CsLa2Te3 (P63/mmc), (10-10) surface
functional: r2SCAN+rVV10
work function φ: 2.45 eV

Zr2Co5AlB2 (P4/mbm), (201) surface
functional: r²SCAN
work function φ: 4.16 eV

MnGa (Pnma), (100) surface
functional: r²SCAN
work function φ: 4.23 eV

In2Al2C (R-3m), (01-12) surface
functional: r²SCAN
work function φ: 3.84 eV

AgBi2Te4 (C2/m), (401) surface
functional: r2SCAN+rVV10
work function φ: 4.69 eV

In2Te (P-3m1), (10-10) surface
functional: r2SCAN+rVV10
work function φ: 3.88 eV

Ba2Ga (Pnma), (112) surface
functional: r2SCAN+rVV10
work function φ: 2.67 eV

rhombohedral Bi (R-3m), (01-12) surface
functional: r2SCAN+rVV10
work function φ: 4.10 eV
experimental value: Bi (rhombohedral, R-3m): work function = 4.4 eV (photoelectric)

ordered Cu2Se2.5S0.5 (Pmmn), (101) surface
functional: r²SCAN
work function φ: 5.46 eV

Ag2GaO3 (P63/mcm), (11-20) surface
functional: r²SCAN
work function φ: 5.73 eV

Ni8P (Cmmm), (151) surface
functional: LDA
work function φ: 5.45 eV

LuPa3N4 (P4/nmm), (001) surface
functional: PBEsol
work function φ: 1.94 eV